Computed values

Crystal & Space group & Case & Functional & Relative change in the (0001) interplanar spacing [%] \\
\hline
rhombohedral Li$_{2}$AgBiBr$_{6}$ & R3, No. 146 & +1% biaxial strain parallel to (0001) & r2SCAN & -0.931 \\
SnSi3 & R-3m & +3% biaxial strain in the (0001) plane & r2SCAN & -1.148 \\
trigonal Rh$_{3}$Ag$_{2}$Sb & P$\bar{3}$m1, No. 164 & -2.4% biaxial strain parallel to (0001) & r2SCAN & 2.106 \\
rhombohedral Sc$_{2}$YAl$_{2}$N$_{5}$ & R3m, No. 160 & +1.5% biaxial strain parallel to (0001) & HSE06 & -0.544 \\
rhombohedral KCuCl$_{2}$ & R$\bar{3}$m, No. 166 & +2% biaxial strain parallel to (0001) & r2SCAN & -1.600 \\
trigonal In$_{4}$Al$_{2}$PSb$_{5}$ & P3m1, No. 156 & -3% biaxial strain parallel to (0001) & r2SCAN & 1.548 \\
trigonal TiTaGaC & P$\bar{3}$m1, No. 164 & +3% biaxial strain parallel to (0001) & r2SCAN & -1.996 \\
rhombohedral Al$_{2}$PSb & R3m, No. 160 & +1.2% biaxial strain parallel to (0001) & r2SCAN & -0.571 \\
HfSn4S6Se4 & P3m1 & +1.5% biaxial strain in the (0001) plane & r²SCAN+D3(BJ) & -1.106 \\
Ni2SnSb & P-6m2 & -1.2% biaxial strain in the (0001) plane & r2SCAN & 1.340 \\
rhombohedral Ti$_{2}$Pd$_{2}$GeSi & R3m, No. 160 & +2.4% biaxial strain parallel to (0001) & r2SCAN & -1.681 \\
trigonal InSiS$_{3}$ & P$\bar{3}$1m, No. 162 & +1% biaxial strain parallel to (0001) & HSE06+D3 & -0.277 \\
trigonal TiMoGeC$_{3}$ & P3m1, No. 156 & -0.8% biaxial strain parallel to (0001) & r2SCAN & 0.754 \\
wurtzite magnesium telluride & - & +1.5% biaxial strain parallel to (0001) & r2SCAN & -1.215 \\
rhombohedral zirconium(IV) nitride & R$\bar{3}$m, No. 166 & -1.6% biaxial strain parallel to (0001) & r2SCAN & 1.498 \\
trigonal HfPtS$_{4}$ & P$\bar{3}$m1, No. 164 & +1% biaxial strain parallel to (0001) & HSE06+D3 & -0.793 \\